First-principles data

| Crystal | Method | Remark | Result |
|---|---|---|---|
| gas-phase reaction TiCl2(OH)2 → TiCl2(OH) + OH | a collision-limit estimate on ωB97M(2)//PBE0-D3(BJ) | not checked against measurements | log10 of the upper-bound first-order rate constant (s⁻¹) in the high-pressure limit at 200 °C -29.4; log10 of the upper-bound first-order rate constant (s⁻¹) in the high-pressure limit at 300 °C -21.2; log10 of the upper-bound first-order rate constant (s⁻¹) in the high-pressure limit at 400 °C -15.5 |
| gas-phase reaction TaCl4(NiPr2) → TaCl4 + NiPr2 | a collision-limit estimate on PBE0-D3(BJ) | not checked against measurements | log10 of the upper-bound first-order rate constant (s⁻¹) in the high-pressure limit at 200 °C -12.7; log10 of the upper-bound first-order rate constant (s⁻¹) in the high-pressure limit at 300 °C -7.0; log10 of the upper-bound first-order rate constant (s⁻¹) in the high-pressure limit at 400 °C -3.0 |
| gas-phase reaction Si(NMe2)3(OSiMe3) → Si(NMe2)3 + OSiMe3 | a collision-limit estimate on r²SCAN-D4//PBE0-D3(BJ) | not checked against measurements | log10 of the upper-bound first-order rate constant (s⁻¹) in the high-pressure limit at 200 °C -39.7; log10 of the upper-bound first-order rate constant (s⁻¹) in the high-pressure limit at 300 °C -29.1; log10 of the upper-bound first-order rate constant (s⁻¹) in the high-pressure limit at 400 °C -21.7 |
| gas-phase reaction Mo(PF3)4 → Mo(PF3)3 + PF3 | a collision-limit estimate on CCSD(T)//PBE0-D3(BJ) | not checked against measurements | log10 of the upper-bound first-order rate constant (s⁻¹) in the high-pressure limit at 200 °C 3.1; log10 of the upper-bound first-order rate constant (s⁻¹) in the high-pressure limit at 300 °C 5.8; log10 of the upper-bound first-order rate constant (s⁻¹) in the high-pressure limit at 400 °C 7.7 |
| the gas-phase reaction ReO3(OtBu) → ReO3 + OtBu | a collision-limit estimate on ωB97M(2)//PBE0-D3(BJ) | not checked against measurements | log10 of the upper-bound first-order rate constant (s⁻¹) in the high-pressure limit at 200 °C -27.7; log10 of the upper-bound first-order rate constant (s⁻¹) in the high-pressure limit at 300 °C -19.5; log10 of the upper-bound first-order rate constant (s⁻¹) in the high-pressure limit at 400 °C -13.7 |
| gas-phase reaction B(tBu)Cl2 → BCl2 + tBu | a collision-limit estimate on r²SCAN-D4//PBE0-D3(BJ) | not checked against measurements | log10 of the upper-bound first-order rate constant (s⁻¹) in the high-pressure limit at 200 °C -19.7; log10 of the upper-bound first-order rate constant (s⁻¹) in the high-pressure limit at 300 °C -12.8; log10 of the upper-bound first-order rate constant (s⁻¹) in the high-pressure limit at 400 °C -8.0 |
| gas-phase reaction WOCl4(NH3) → WOCl4 + NH3 | a collision-limit estimate on PBE0-D3(BJ) | not checked against measurements | log10 of the upper-bound first-order rate constant (s⁻¹) in the high-pressure limit at 200 °C 6.6; log10 of the upper-bound first-order rate constant (s⁻¹) in the high-pressure limit at 300 °C 8.3; log10 of the upper-bound first-order rate constant (s⁻¹) in the high-pressure limit at 400 °C 9.5 |
| gas-phase reaction BiMe2(OEt) → BiMe2 + OEt | a collision-limit estimate on CCSD(T)//PBE0-D3(BJ) | not checked against measurements | log10 of the upper-bound first-order rate constant (s⁻¹) in the high-pressure limit at 200 °C -9.1; log10 of the upper-bound first-order rate constant (s⁻¹) in the high-pressure limit at 300 °C -4.1; log10 of the upper-bound first-order rate constant (s⁻¹) in the high-pressure limit at 400 °C -0.6 |
| gas-phase reaction Pt(CO)3(PMe3) → Pt(CO)2(PMe3) + CO | a collision-limit estimate on CCSD(T)//PBE0-D3(BJ) | not checked against measurements; at the collision or kT/h limit | log10 of the upper-bound first-order rate constant (s⁻¹) in the high-pressure limit at 300 °C 13.1; log10 of the upper-bound first-order rate constant (s⁻¹) in the high-pressure limit at 400 °C 13.1 |
| gas-phase reaction Zr(tBu)Cl3 → ZrCl3 + tBu | a collision-limit estimate on ωB97M-V//PBE0-D3(BJ) | not checked against measurements | log10 of the upper-bound first-order rate constant (s⁻¹) in the high-pressure limit at 200 °C -8.3; log10 of the upper-bound first-order rate constant (s⁻¹) in the high-pressure limit at 300 °C -3.4; log10 of the upper-bound first-order rate constant (s⁻¹) in the high-pressure limit at 400 °C 0.0 |
| gas-phase reaction Hf(MeCp)I3 → Hf(MeCp)I2 + I | a collision-limit estimate on r²SCAN-D4//PBE0-D3(BJ) | not checked against measurements | log10 of the upper-bound first-order rate constant (s⁻¹) in the high-pressure limit at 200 °C -19.1; log10 of the upper-bound first-order rate constant (s⁻¹) in the high-pressure limit at 300 °C -12.7; log10 of the upper-bound first-order rate constant (s⁻¹) in the high-pressure limit at 400 °C -8.2 |
| gas-phase reaction RhF → Rh + F | a collision-limit estimate on PBE0-D3(BJ) | not checked against measurements; spin-orbit coupling is treated only roughly; a ground state's spin is unsure | log10 of the upper-bound first-order rate constant (s⁻¹) in the high-pressure limit at 200 °C -29.6; log10 of the upper-bound first-order rate constant (s⁻¹) in the high-pressure limit at 300 °C -21.8; log10 of the upper-bound first-order rate constant (s⁻¹) in the high-pressure limit at 400 °C -16.3 |